tetragonal CsRuPt3P2 (P4/nmm)
functional: r2SCAN, from the Fermi surface
mean plasma frequency: 3.11 eV

tetragonal Co3Ge4 (I4_122)
functional: r2SCAN, from the Fermi surface
mean plasma frequency: 2.59 eV

tetragonal PdThN (P4/nmm)
functional: r2SCAN+rVV10, from the Fermi surface
mean plasma frequency: 3.86 eV

orthorhombic BaNiP2 (Cmcm)
functional: r2SCAN, from the Fermi surface
mean plasma frequency: 0.34 eV

rhombohedral TlTa2S4 (R-3m)
functional: r2SCAN+rVV10, from the Fermi surface
mean plasma frequency: 3.43 eV

hexagonal Li2IrPt (P-6m2)
functional: r2SCAN, from the Fermi surface
mean plasma frequency: 6.95 eV

tetragonal LiNb2Pd2 (I4/mmm)
functional: r2SCAN, from the Fermi surface
mean plasma frequency: 5.13 eV

Lu2Y3In3 (P63/mcm)
functional: r2SCAN, from the Fermi surface
mean plasma frequency: 1.50 eV

tetragonal Ca3Pd2H7 (I4/mmm)
functional: PBEsol, from the Fermi surface
mean plasma frequency: 4.01 eV

hexagonal ScMoC2 (P6_3/mmc)
functional: PBEsol, from the Fermi surface
mean plasma frequency: 4.35 eV

hexagonal RaMo3Se3 (P6_3/m)
functional: r2SCAN+rVV10, from the Fermi surface
mean plasma frequency: 2.54 eV

La2Ge2Br (R-3m)
functional: r2SCAN+rVV10, from the Fermi surface
mean plasma frequency: 3.52 eV

tetragonal W3P (I-42m)
functional: r2SCAN, from the Fermi surface
mean plasma frequency: 2.86 eV

ZrMnGe (Pnma)
functional: r2SCAN, from the Fermi surface
mean plasma frequency: 1.43 eV

orthorhombic NiRhBi6 (Pmc2_1)
functional: r2SCAN+rVV10, from the Fermi surface
mean plasma frequency: 3.40 eV

ThFe3Co2 (P6/mmm)
functional: r2SCAN, from the Fermi surface
mean plasma frequency: 3.77 eV